DFT results

4H-SiC (P63mc), Si on C's site, 4H polytype, charge +1, spin 1/2, on the quasi-cubic site of C, about C1 symmetry, nucleus: Si with 4 C at 1.88 to 1.90 Å, 4.78 Å from the atom with the most spin; PBEsol on HSE06 geometries (remark: rough, as it's sensitive to the k-mesh; the isotropic part lacks core polarization); Si-29 contact hyperfine constant 4.00 MHz; ²⁹Si dipolar hyperfine coupling T (A∥ = a_iso + 2T) -3.22 MHz
CH2NH2 adsorbed on the ScSi (010) face terminated by scandium and silicon (c axis shortest, b axis longest); rev-vdW-DF2 (remark: this method missed its lab check); formation energy E_f with respect to gaseous CH4, NH3 and H2 0.33 eV
reaction MoCp(CO)2(NO)* → MoCp(CO)(NO)* + CO* on Mo(321) precovered with 1.8 (Cp) per nm², lateral cell area: 1.67 nm²; harmonic transition-state theory on r2SCAN+rVV10//rev-vdW-DF2 (remark: the same calculation in rev-vdW-DF2 missed its lab check on clean surfaces' barriers; an adsorbed state may be short-lived; may be too fast, as any rise to the separated fragments isn't counted); log10 kf(200 °C) in s⁻¹ 8.0; log10 kf(300 °C) in s⁻¹ 8.9; log10 kf(400 °C) in s⁻¹ 9.5
the gas-phase dissociative ionization e⁻ + α-terpinene → C9H13 (SMILES C[CH]C1=CC=C(C)CC1) + CH3⁺ + 2 e⁻, parent molecule: 1-isopropyl-4-methyl-1,3-cyclohexadiene; r2SCAN-D4//ωB97X-D3(BJ); thermochemical threshold at 0 K 12.50 eV
monoclinic (P21/c) HfO2 with Sr on 3.12% of the cation sites and compensating vacancies on 1.56% of the O sites, clamped to the polar phase's (001) plane at 0% biaxial strain, in its own lowest orientation, one quasi-random Hf31SrO63 cell; r2SCAN+rVV10; average AIM (Bader) charge of Sr 1.59 e; average AIM (Bader) charge of Hf 2.72 e; average AIM (Bader) charge of O -1.36 e
non-crystalline SiO2 with 4.1 surface OH groups per square nanometer, tricarbonyl(trimethylenemethane)ruthenium adsorbed on a full inhibitor layer of 2,2,6,6-tetramethyl-3,5-heptanedione (enol) (bound by Hthd + OH* → C11H19O2* + H2O; 1.4 per nm²), less one molecule per cell,, slab cell with a surface area of 1.45 nm²; transition-state theory on r2SCAN+rVV10 (remark: not checked against measurements; one patch of a glass that a learned potential made; the slab has a lower form; with estimated vibrations); Arrhenius activation energy of molecular desorption at 250 °C 0.70 eV; log10 of the prefactor of molecular desorption in s⁻¹ at 250 °C 17.6; lg(k_des/s⁻¹), molecular desorption, T = 150 °C 9.2; lg(k_des/s⁻¹), molecular desorption, T = 250 °C 10.8; lg(k_des/s⁻¹), molecular desorption, T = 350 °C 11.9
tetragonal (P42/nmc) HfO2 co-doped with 12.5 at.% Gd and 12.5 at.% Ta (cation basis), fully relaxed, single Hf24Gd4Ta4O64 SQS; r2SCAN+rVV10 (remark: not checked against measurements; the tetragonal cell is distorted, and is tetragonal only on average); Hill bulk modulus, BH 209 GPa; GH 61 GPa
the gas-phase ion-pair formation e⁻ + InMe2(NMe2) → InMe2⁺ + NMe2⁻ + e⁻; CCSD(T)//ωB97X-D3(BJ) (remark: not checked against measurements); thermochemical threshold at 0 K 8.14 eV